Simulation summary

the aqueous equilibrium [Au(C2HO4)(H2O)3]²⁺ ⇌ [Au(C2O4)(H2O)2]⁺ + H2O + H⁺, ligand, in any protonation state: oxalate
functional: PBE0-D3(BJ)/SMD//B3LYP-D4 with no outer waters and a literature proton hydration energy
remark: the same calculation in ωB97M-V/SMD missed its lab check; the method's mean absolute error on like measurements is 4.1 log units
pKa at 25 °C: -19.0

Nb atom occupying an W site in amorphous W50Si20N30, averaged over the different sites
functional: PBEsol on r2SCAN geometries
remark: not checked against measurements; a learned potential made the glass
substitution energy (against bulk Nb and bulk W): -1.11 eV

reaction Ru(dmbd)* → Ru(CH3C(CH)C(CH2)CH3)* + H* on Ru/Si-terminated CsCl-type RuSi(110) precovered with 14.4 Si per nm², 0.97 nm² cell, dmbd: 2,3-dimethylbutadiene
functional: RPBE//rev-vdW-DF2
remark: this method puts whole depositions too far uphill; the surface itself rearranges; an adsorbed state may be short-lived
reaction energy (each species adsorbed separately): 0.50 eV

wurtzite GaN (P63mc), As on N's site next to Fe on Ga's site, charge -1, spin 2, about C1 symmetry, nucleus: As with 3 Ga at 2.26 Å and 1 Fe at 2.31 Å, part of the defect, 2.31 Å from the atom with the most spin
functional: DD-PBE0 on HSE06 geometries
quadrupole coupling eQVzz/h of ⁷⁵As: -34.6 MHz
net spin on the atom (in its Voronoi cell): 0.060 electrons

gas-phase reaction Si(CH3)3(OCH3) + CH3OH → Si(CH3)2(OCH3)2 + CH4
functional: ωB97M-V//ωB97X-D3(BJ)
reaction enthalpy at 298 K: -120.2 kJ/mol
Gibbs energy of reaction at 100 °C and 1 bar: -110.0 kJ/mol
Gibbs energy of reaction at 200 °C and 1 bar: -106.6 kJ/mol
Gibbs energy of reaction at 300 °C and 1 bar: -103.0 kJ/mol
Gibbs energy of reaction at 400 °C and 1 bar: -99.3 kJ/mol

P diffusion along the Σ5(210)[001] STGB in fcc Ir
functional: DFT (PBEsol)
remark: the same calculation in r2SCAN missed its lab check
activation energy including any defect formation (along [001]): 1.79 eV
activation energy including any defect formation (along [1-20]): 2.24 eV
activation energy in the easiest direction minus the bulk's: -0.80 eV
activation energy in the easiest direction minus the bulk's, plus the segregation energy: -2.91 eV

interstitial carbon near the 4H-SiC(11-20)/SiO2 interface, in SiO2 (amorphous), d = 4.6 Å from interface 2, bonded neighbours 1 O + 1 Si and 1 O + 2 Si in charge states +2 and -2, respectively
functional: TASK
remark: one site in one model; includes a wider rearrangement of the stack; its rebonding leaves an atom further out short of a bond; not converged with the cell's size; the same calculation in HSE06 missed its lab check
effective correlation energy U (charge +1): -1.00 eV

indium gallium zinc oxide (R3m), substitutional Fe on the In site, ordered host, defect charge +1, spin moment 4 μ_B per defect, carrier scattering of phonons omitted, defect density 1E20/cm³, direction-averaged
functional: r2SCAN + T-matrix and Boltzmann transport
remark: this method missed its lab check on dopants that give free carriers; the defect's scattering is probably a little low; leaves out scattering by the defect's spin or reorientation; the change in the bonds probably reaches beyond the atoms calculated; the real, disordered material conducts heat much less well; probably a little high, from the phonon mesh
reduction of the lattice thermal conductivity at 300 K: 17 %
added thermal resistivity at 300 K: 8.5 m K/kW